Computed values

With r2SCAN+rVV10, we obtain for atomic Cl adsorbed on Ru(0001), with a quarter layer of O in hcp hollows (2×2) (coverage 0.99 per nm²) (remark: not checked against measurements) an E_ads (negative for stable adsorption) of -3.59 eV and an adsorption energy relative to ½ Cl2 of -2.28 eV.